1. Ba-Sr-Sn compound BaSr7Sn16 (space group Pm): optB88-vdW (remark: doubtful: it includes the strain energy of another functional's geometry) E_mix (ref. BaSn2 and SrSn2, both Pnma) 9.617 meV per atom
2. Ba-Sr-Sn compound Ba3Sr5Sn16 (space group Pm): HSE03 E_mix (ref. BaSn2 and SrSn2, both Pnma) 21.78 meV per atom